Calculated properties

NbRhNi [Amm2, #38] by PET-OMat-S (machine-learned potential) → formation energy from the elements -0.33 eV atom⁻¹